## tetragonal Fe2RuZr3 (P4/mmm)
HSE06 results
density of electronic states g(E) within roughly 0.4 eV on either side of the Fermi level: 0.448 states/eV per atom
spin polarization near E_F: -15.00 %
largest atomic spin magnetic moment: 1.735 Bohr magnetons

## tetragonal YSi3 (I4/mmm), Y-site In (17-fold site), site fraction 1/8
GGA-PBEsol results
density of electronic states g(E) within roughly 0.4 eV on either side of the Fermi level: 0.367 states/eV per atom

## rhombohedral ZnCu2RuY4 (R-3m)
HSE06 results
density of electronic states g(E) within roughly 0.4 eV on either side of the Fermi level: 0.543 states/eV per atom

## Zr2NiAsP (P63/mmc), neutral Ni-on-Zr antisite, 30-atom cell
LDA results
density of electronic states g(E) within roughly 0.4 eV on either side of the Fermi level: 0.402 states/eV per atom

## tetragonal AgAu4 (I4/mmm)
OFR2 results
density of electronic states g(E) within roughly 0.4 eV on either side of the Fermi level: 0.259 states/eV per atom

## HfTe3Se (Ama2)
GGA-PBEsol results
density of electronic states g(E) within roughly 0.4 eV on either side of the Fermi level: 0.276 states/eV per atom
isotropic shear modulus μ (Hill approximation): 25.45 GPa
aggregate Young's modulus Y (VRH): 59.37 GPa
highest phonon frequency at q = 0 for the cell used in the calculation: 184.6 cm-1
formation energy referenced to the P4/mcc phases of HfTe4 and HfSe4: 3.764 meV/atom
ν_H: 0.167

## Sc3Cu2Zn3 (P-62m), Al substituting for Zn, 1 in 9
vdW-DF-C09 results
density of electronic states g(E) within roughly 0.4 eV on either side of the Fermi level: 0.794 states/eV per atom

## cubic SnNiPtSc (F-43m), neutral Sn antisite on the Pt site, 32-site supercell
GGA-PBEsol results
density of electronic states g(E) within roughly 0.4 eV on either side of the Fermi level: 0.511 states/eV per atom